First-principles data

wet-etch step in which aqueous OH⁻ cleaves the SiC or SiCO model cluster Si(OH)₃-C(SiH₃)₃ at the Si-C bond, 3 additional explicit water molecules, 1 M etchant, associative mechanism
functional: PBE0-D3(BJ)/SMD//B3LYP-D4
remark: this method missed its lab check; the change with temperature is unreliable
lg(k/s⁻¹) per bond from Eyring theory at 80 °C and c(etchant) = 1 mol/L: 2.7

oxidative attack of H₂O₂ on the Ga–P bond of the GaCl₂(H₂O)–PH₂ cluster model of GaP in water, multistep oxidation in 1 M etchant with 3 extra explicit solvent waters
functional: PBE0-D3(BJ)/SMD//B3LYP-D4
remark: this method missed its lab check; the change with temperature is unreliable; B3LYP-D4 and ωB97M-V disagree, so the saddle may be misplaced; the metal has fewer neighbors than in many solids, so may react far more easily than its film; the metal may hold too few waters; ωB97M-V's barriers on metals are below measured ones
lg(k/s⁻¹) per bond from Eyring theory at 80 °C and c(etchant) = 1 mol/L: -0.6